Computed values

Cs2NiO2 (space group I4/mmm) was studied in r2SCAN+rVV10, where its mass per unit volume equals 4.65 g cm⁻³, its energy relative to competing phases equals -30 meV atom⁻¹ and its cohesive energy E_c equals 3.78 eV/atom. Rb2KBiF6 (space group Fm-3m) was studied in r2SCAN, where its mass per unit volume equals 4.14 g cm⁻³ and its cohesive energy E_c equals 3.79 eV/atom.